Calculated properties

theta-Al₂O₃, Pdᵢ migration, path: the lowest for long-range travel along one line, charge 0 / r2SCAN meta-GGA (remark: not checked against measurements) / migration barrier at a hydrostatic volumetric strain of -1.5%: 0.260 eV / migration barrier at a hydrostatic volumetric strain of +1.5%: 0.308 eV / E_m at -2% biaxial (001) in-plane strain: 0.264 eV / E_m at +2% biaxial (001) in-plane strain: 0.315 eV / migration barrier E_m, uniaxially stressed along [100] to -1% strain: 0.290 eV / migration barrier E_m, uniaxially stressed along [100] to +1% strain: 0.282 eV
gas-phase dissociative electron attachment e⁻ + NbCl5(SMe2) → NbCl4(SMe2)⁻ + Cl / r2SCAN-D4//ωB97X-D3(BJ) (remark: not checked against measurements) / thermodynamic threshold (T = 0 K): 0.88 eV
the gas-phase ligand exchange NbI5 + SiCl4 → NbClI4 + SiCl3I / ωB97X-D3(BJ) / activation entropy ΔS‡ at 298 K and 1 bar for the singlet pathway from isolated reactants: -183.6 J/(mol K) / zero-point energy of the singlet transition state relative to the separated reactants: 1.4 kJ/mol
amorphous Ga-Zn oxide (Ga:Zn = 5:1), O atom (bonded to 3 Ga; 3.69 Å from the defect) at interstitial H (charge -1; as H on metal; nearest metals Zn at 1.6 Å, Ga at 1.8 Å, Ga at 2.7 Å, Ga at 2.8 Å and Ga at 2.8 Å) / r2SCAN meta-GGA (remark: such values missed their lab check; a learned potential made the glass; usually not the lowest form at this charge) / ¹⁷O quadrupolar coupling constant C_Q: 5.72 MHz / quadrupole asymmetry parameter η: 0.70
Ag segregant at the Ti-terminated Ru(0001)/TiN(111) coincidence interface, one solute atom per 1.01 nm², matched at 16:13 surface cells, rotated by 13.9°, TiN strained by 0.3% and 0.3% / r2SCAN meta-GGA (remark: not checked against measurements; an idealized interface, with no sites tried inside the TiN; the conductor would break within itself first) / free-surface segregation energy of a solute from a substitutional site in bulk Ru to the TiN fracture surface (negative if bound): -2.18 eV
Si(100)-(2×1):H with one H bonded to each Si of every dimer, band of the skeletal bend at CH bonded to two C and Si (mixed with the skeletal bend at CH bonded to two C; the higher in wavenumber of 2 such; one mode per cell) at the reacting site after the step Si-H* + CoCp2 → Si-C5H5* + CoH(C5H5), 1.2 nm² cell / r2SCAN+rVV10 (remark: the product may have lower forms) / harmonic frequency: 843 1/cm
cristobalite-like GeSe₂ (#122), K interstitial, with the pure elements as reservoirs / r2SCAN+rVV10 with HSE06 band edges (remark: a lower state may be missing; not checked against measurements) / formation energy for E_F in the middle of the band gap: -0.93 eV / energetically most favorable charge state, Fermi level halfway between VBM and CBM: 1 e
reaction Ru(Me-amd)2(CO)2* → Ru(Me-amd)2(CO)* + CO* on Ru(0001) precovered with 5.7 NH per nm², 1.59 nm² cell, Me-amd: N,N'-dimethylacetamidinate / harmonic transition-state theory on r2SCAN+rVV10//rev-vdW-DF2 (remark: the same calculation in rev-vdW-DF2 missed its lab check on clean surfaces' barriers; may be too fast, as any rise to the separated fragments isn't counted) / decadic logarithm of the forward rate coefficient in s⁻¹ at 200 °C: 10.9 / decadic logarithm of the forward rate coefficient in s⁻¹ at 300 °C: 11.3 / decadic logarithm of the forward rate coefficient in s⁻¹ at 400 °C: 11.6 / log10 of the reactive uptake coefficient at 300 °C, excluding site blocking by the layer: 0.0
zinc-blende SiGe (#216), B incorporated on the Ge sublattice neighboring a Ge vacancy, an ordered alloy, net spin 0 μB at charge -1 and 1 μB at charge -2, in a metastable form at charge -1 / DD-r2SCAN (remark: the same atoms are lower as another defect; the spin is unsure; the pair isn't bound at some charges) / ΔQ (-1/-2): 1.65 amu^½ Å / largest atomic displacement between the -1 and -2 charge states: 0.26 angstrom
neutral Zr–O bond hydrolysis in Zr(OH)₃–OZr(OH)₃ (ZrO₂ cluster model) in water, 4 further explicit waters, in pure water, hydrolysis / ωB97M-V/SMD//B3LYP-D4 (remark: this method missed its lab check; the metal has fewer neighbors than in many solids, so may react far more easily than its film; the metal may hold too few waters; ωB97M-V's barriers on metals are below measured ones; forms with a further bridge, which can be much lower, were left out) / largest free energy barrier at 25 °C measured from the reactants or any preceding minimum: 51.0 kJ/mol / base-10 logarithm of the per-bond Eyring rate (s⁻¹) in neat water at 25 °C: 3.9
vacant As site close to the coherent, pseudomorphic In₀.₅Ga₀.₅P/GaAs(001) interface, 2.1 Å into the GaAs from interface 1, at a site bonded to 4 Ga / r2SCAN meta-GGA (remark: one site in one model; shallow levels aren't counted; the defect moves or rebonds away from this site) / stable charge state at the VBM of GaAs: 1 e / thermodynamically stable charge state at E_F = E_CBM in GaAs: -3 e
near-interfacial V_O defect with one N atom added, a-Al₂O₃ on a-In₃GaZn₂O₈, 2.6 Å into the amorphous In3GaZn2O8 from interface 1 / TASK (remark: one site in one model; a metastable level in HSE06; the glass itself may hold the carrier; the defect moves or rebonds away from this site; includes a wider rearrangement of the stack; the same calculation in HSE06 missed its lab check) / E(+4/+3) − E_V, with E_V of amorphous In₃GaZn₂O₈: 1.36 eV / E(+3/+2) − E_V, with E_V of amorphous In₃GaZn₂O₈: 0.90 eV